DFT results

## Fe2Ge3 (space group P-4c2)
r2SCAN+D3 results
magnetization M: 0.0 μB per atom

## columbite-type nickel niobate
DFT (LDA) results
remark: in its own antiferromagnetic order
magnetization M: 0.0 μB per atom